Compound  Symmetry  Method  Refractive index at 589 nm (across c)  Refractive index at 589 nm (along c)
tetragonal Ba₂InMoO₆  I4/mmm  r²SCAN+U shifted to the HSE06 gap  2.22  2.31